Simulation summary

1. β-silicon nitride, neutral vacancy on the Si sublattice, 42-atom cell: PBEsol (remark: doubtful: the moment doesn't fit the electron count, so bands are partly filled on this k-mesh) total spin magnetic moment of the cell 3.6 μB, maximum spin magnetic moment on a single atom 0.665 μB
2. Cr2Si2Te5S, atomically thin sheet: LDA (remark: doubtful) ionisation energy 5.44 eV
3. LiCoAs in P4/nmm, neutral As-on-Li antisite, 24-atom cell: PW91 mean density of states in a window of roughly ±0.4 eV centred on E_F 0.628 states/eV per atom, spin polarisation in the vicinity of the Fermi level 8.56 %, total spin magnetic moment of the cell 1.309 μB, maximum spin magnetic moment on a single atom 0.163 μB
4. W2MoTaN4 in P3m1, (11-20) surface, 4.3 Å film: PBE mean density of states in a window of roughly ±0.2 eV centred on E_F 0.596 states/eV per atom
5. GaAlAsP in Pm: GW (G0W0 from PBE) computed energy band gap 1.78 eV
6. HfZr2N3 in I4/mmm, neutral vacancy on the Hf sublattice, 30-atom cell: PBE mean radial displacement of the defect's first coordination shell (positive outward) 0.129 Å, max. displacement of host atoms 0.140 Å
7. rutile titanium dioxide in P42/mnm, (001) surface, 4.4 Å film: LDA computed lowest direct bandgap 1.321 eV [experimental value: bulk TiO2 (rutile, P42/mnm): smallest direct gap = 3.2 eV]
8. Remeika phase La3Co4Sn13, Al substituting for Sn (12-fold site), 1 in 26: PBEsol substitution energy E_sub 0.42 eV